DFT results

We ran r2SCAN+rVV10 on AgSeCl$_{4}$ (C2/c, no. 15) and found that its average volume per atom is 25.1 Å³/atom.